Computed values

Calculations on BaMgS2 (0 0 1) (#62) (6.9 Å thin film) with HSE06 hybrid DFT yield a VBM depth below vacuum of 6.39 eV.
Calculations on an isolated sheet of Hf2S5SeTi (#8) (3-layer slab) with HSE06+D3 yield a VBM depth below vacuum of 6.50 eV.
Calculations on MgP2Zn2 (11-20) (#164) (5.9 Å thin film) with WC yield a VBM depth below vacuum of 4.97 eV.
Calculations on HfO3Pb (10-11) (#148) (13.9 Å thin film) with r2SCAN+SOC yield a VBM depth below vacuum of 5.55 eV.
With HSE06 hybrid DFT, we obtain for the (11-20) surface of MgCdS2 (R3m) (10.2 Å film) a VBM depth below vacuum of 6.68 eV.
Calculations on PbSSeSn (0 1 0) (#8) (18.8 Å thin film) with r2SCAN meta-GGA yield a VBM depth below vacuum of 4.53 eV.
With HISS, we obtain for HKSe3 (1 0 0) (#2) (6.3 Å thin film) a VBM depth below vacuum of 5.41 eV.
Calculations on a (001) film of CaMgF4 (about 8 Å thick (on the ordered crystal's own axes), with H for the outermost F) with HSE06 hybrid DFT yield a VBM depth below vacuum of 6.35 eV.
With HSE06 hybrid DFT, we obtain for the (001) surface of LiO2 (Pbca) (11.0 Å film) a VBM depth below vacuum of 6.10 eV.
With HSE06 hybrid DFT, we obtain for a (001)-cut slab of Cd4MgO5 (thickness t ≈ 9 Å) (remark: doubtful: this k-mesh is coarse for a metal) a VBM depth below vacuum of 5.50 eV.
Calculations on Pb3Se5Sn2 (11-20) (#166) (6.4 Å thin film) with MVS yield a VBM depth below vacuum of 4.12 eV.
With TASK, we obtain for an isolated sheet of O2PbS2SrZn2 (#156) (layer count 1) (remark: doubtful) a VBM depth below vacuum of 7.28 eV.